First-principles data

TiO2(B) in C2/m by DFT-r2SCAN (remark: doubtful) => hole mass (harmonic mean over directions) 3.808 m_e; vs experiment: TiO2 (anatase, I41/amd): hole mass = 0.8 m_e (298 K)